First-principles data

r2SCAN on r2SCAN+rVV10 geometries predicts that one Ar atom in amorphous TiSi2O6 (remark: not checked against measurements; a learned potential made the glass) has a barrier to permeation (highest point of the easiest path through the glass, relative to the free gas, median over 5 cells) of 1.56 eV. r²SCAN gives a Ga atom (bonded to 4 O; 3.34 Å from the defect) at an O vacancy holding two H (charge 0; as two H on metals; the missing O was bonded to 3 Ga; nearest metals Ga at 1.7 Å, Ga at 1.9 Å, Ga at 2.3 Å, Ga at 3.3 Å and Ga at 3.4 Å) in amorphous gallium-zinc oxide (5:1 Ga:Zn) (remark: such values missed their lab check; a learned potential made the glass) a quadrupole coupling C_Q of ⁷¹Ga of 28.2 MHz and a field-gradient asymmetry η of 0.65. r2SCAN on r2SCAN+rVV10 geometries predicts that a C atom (in CH3AlCl; bonded to 3 H and Al) of reacted AlMe2Cl (split into CH3AlCl (on Ge and Si) and CH3 (on Si)) on pristine Si0.5Ge0.5(100) with buckled dimers in a p(2×2) arrangement (adsorbed at an areal density of 0.82/nm²) (remark: one random arrangement of the alloy; other products may be lower) has a Bader charge of C (ground state) of -0.81 e, a Bader charge of C (with the core hole, counting its charge) of -1.44 e and an adsorbate's gain of Bader electrons with the core hole (which overstates the charge transfer) of 0.36. rev-vdW-DF2 predicts that an ordered monolayer of the alkyne C6H10 (R-C≡CH → RCC* + ½ H2, R = butyl) on bare Al(111) (3.63 molecules per nm², 1 per cell) (remark: not checked against measurements) has a work function of the uncoated surface of 4.25 eV. PW6B95-D3(BJ)//ωB97X-D3(BJ) gives the vapor-phase conversion of PtF6 and TiCl4 into PtClF5 and TiCl3F by exchange of ligands (remark: not checked against measurements; strong spin-orbit coupling is left out) an activation enthalpy at 298 K (from separated reactants, triplet path) of -57.7 kJ/mol. HSE06 ΔSCF on r2SCAN+rVV10 geometries gives a C atom (bonded to H and 2 O, and to O of the surface) of intact adsorbed HCOOH on bare bixbyite In2O3(111) (coverage 0.56 per nm²) (remark: at best metastable, as a reacted form is lower; a bond of the surface opens) a core-level C 1s binding energy (from the vacuum level of the adsorbate-free surface, calibrated to one measured line) of 293.34 eV. HSE06 gives lithium adatom on free-standing single-layer 1T-HfS2 a most stable charge with Fermi level in mid gap of 1 e, a highest stable charge of 1 e and a lowest stable charge of 0.00 e. r²SCAN predicts that an In atom (bonded to 4 O; to 5 O without the defect; 3.77 Å from the defect) at an O vacancy with one H 3.2 Å away (charge -1; as H on metal; the missing O was bonded to 2 In, 1 Ga and 1 Zn; the metals nearest to the vacant site are Ga at 1.5 Å, In at 1.9 Å, In at 2.1 Å, Ga at 3.7 Å and In at 3.8 Å) in non-crystalline In–Ga–Zn oxide with [In]:[Ga]:[Zn] = 4:1:1 (remark: such values missed their lab check, which had only other elements; a learned potential made the glass; it may ionize in a larger cell; metals trap two of the electrons, and in HSE06 such forms are almost never as stable as charge +1; includes a lasting rearrangement of the glass) has a quadrupole coupling C_Q of ¹¹⁵In of -425 MHz and a field-gradient asymmetry η of 0.41.